Formula & Space group & Case & observed & Theory & Remark & net magnetic moment μ [Bohr magnetons per atom] \\
\hline
Sm2O2Te & I4/mmm & - & - & GGA-PBEsol & - & 2.01 \\
CoAg & P-6m2, #187 & - & - & optB88-vdW & - & 0.82 \\
CsMnP & P4/nmm, #129 & (100) surface, d_slab = 9.5 Å & - & GGA-PBEsol & - & 0.69 \\
CoSi & - & slab model of the (001) surface, thickness ≈ 9 Å, Fe substituted for the outermost Co & - & GGA-PBE & - & 0.15 \\
Co3NiB2 & Fmm2, #42 & - & - & GGA-PBEsol & - & 0.36 \\
VSnSe4 & C2/m & sheet, 1 layer & - & PBE+D3(BJ) & - & 0.14 \\
Pd2PtNi12 & C2/m, #12 & - & - & GGA-PBEsol & - & 0.58 \\
face-centered cubic Co & - & - & saturation moment per atom = 1.7 μB (fcc, bulk phase value) & GGA-PBE & - & 1.64 \\
MnSb4 & - & slab model of the (110) surface, thickness ≈ 8 Å, Bi substituted for the outermost Sb & - & GGA-PBE & - & 0.71 \\
MnSe & - & slab model of the (001) surface, thickness ≈ 10 Å, Zn substituted for the outermost Mn & - & GGA-PBEsol & - & 1.07 \\
ScCrFeCoO6 & R3, #146 & - & - & r²SCAN & - & 0.80 \\
TiVMnCo & P4mm, #99 & - & - & GGA-PBEsol & - & 0.17 \\
Fe2CoNi & P4/mmm, #123 & - & - & GGA-PBEsol & - & 1.97 \\
rock-salt EuO & - & - & saturation moment per atom = 3.45 μB & GGA-PBE & - & 3.48 \\
GdNiSi & P4/nmm, #129 & (100) surface, d_slab = 6.0 Å & - & GGA-PBEsol & - & 2.41 \\
Ti4FeCo5Ga2 & Amm2, #38 & - & - & r²SCAN & doubtful & 0.48 \\